In5 on S-deficient monolayer MoS2 (freestanding, one S vacancy per 16 top S sites), putative global minimum, unreacted with the surface; PBEsol (remark: the same calculation in r2SCAN+rVV10 missed its lab check); binding energy per atom against free atoms (positive if bound): 2.33 eV